Simulation summary

formula  symmetry  case  functional  remark  result
cubic OPo$_2$S$_3$  Pn$\bar{3}$m  -  rSCAN  doubtful: it includes the strain energy of another functional's geometry  formation enthalpy 0.13 eV/atom
(11$\bar{2}$0) rhombohedral BiO$_3$Sr surface  R$\bar{3}$  6.1 Å thin film  HSE  -  electron affinity (EA) 3.79 eV
rhombohedral K$_2$P$_2$Rb$_2$Zn  R3m  -  B3LYP  -  computed VBM–CBM gap 1.99 eV
monoclinic Au$_8$Pd$_3$  C2/m  -  HSE  -  mean density of states in a window of roughly ±0.4 eV centred on E$_F$ 0.227 states/eV per atom
rhombohedral AgLa$_3$Pd$_2$  R$\bar{3}$c  -  rev-vdW-DF2  -  mean density of states in a window of roughly ±0.4 eV centred on E$_F$ 0.910 states/eV per atom
monoclinic ordered Si$_{0.5}$Ge$_{0.3}$Sn$_{0.2}$  Cm  neutral Si-on-Sn antisite (Si$_{Sn}$) (next to 2 Ge and 2 Si), relative to the pure elements, supercell of 30 atoms  PET-OMat-S (machine-learned potential)  -  energy of formation -0.16 eV
Ga2SSe2  Cm  -  GGA-PBEsol  without LO-TO splitting  highest-frequency Γ mode without LO–TO splitting 335 1/cm
(001) monoclinic CsI$_3$Zn surface  C2/m  12.3 Å thin film  GGA-PBEsol  -  E$_{surf}$ 0.04 J/m^2
Cd2Al8As7PS2  Pm  -  r²SCAN  -  V/N 23.0 Å^3/atom
(10$\bar{1}$0) hexagonal GaMn$_3$ surface  P6$_3$/mmc  13.2 Å thin film  PBEsol+DMFT  not the ground state  largest long-lived d-shell local moment in the paramagnetic state 2.646 μB; max. d-shell μ$_{inst}$ 3.095 μB
TaNb6  I4/mmm  (100) surface, 6.5 Å film  HSE  doubtful: it includes the strain energy of another functional's geometry  E$_{surf}$ 2.63 J/m^2
HfTiAuCu  P4mm  -  r2SCAN+SOC  doubtful: it includes the strain energy of another functional's geometry  formation enthalpy -0.37 eV/atom